DFT results

Crystal	Space group	Theory	C13 [GPa]	C33 [GPa]	C44 [GPa]	Poisson's ratio (Voigt–Reuss–Hill average)	Polycrystalline longitudinal sound velocity [km s⁻¹]	Polycrystalline shear wave velocity [km s⁻¹]
tetragonal MgCaBa	I4mm, tetragonal	PBEsol	14.80	23.07	15.92	0.250	3.312	1.912